According to PBEsol, a neutral F vacancy in KBPO4F (space group Cc) (48-atom cell) (remark: doubtful: the cell isn't fully relaxed) has a net spin magnetic moment per cell of 1 μB and a maximum site-projected spin moment of 0.179 μB.
At the LDA level, substitutional ruthenium on the germanium site in GeS<sub>2</sub> (space group P4<sub>2</sub>/nmc, No. 137) (1 in 8) shows a net spin magnetic moment per cell of 0.000 μB and a maximum site-projected spin moment of 0.000 μB.
According to PET-OMat-S (machine-learned potential), Mg2Pd5Al (space group Pbam) has a polycrystalline shear modulus in the Voigt-Reuss-Hill approximation of 50.34 GPa, a Young's modulus E in the Hill approximation of 133.0 GPa, an isotropic Poisson ratio (VRH) of 0.321, a longitudinal sound speed in the polycrystalline material of 4.823 km s⁻¹, a polycrystalline transverse sound velocity of 2.474 km s⁻¹ and a Debye characteristic temperature from elastic data of 332.1 K.
According to LDA, Zr<sub>3</sub>Au<sub>3</sub>Cu<sub>2</sub> (space group P-62m, No. 189) has a density of states within about 0.4 eV of the Fermi energy of 0.923 states/eV per atom.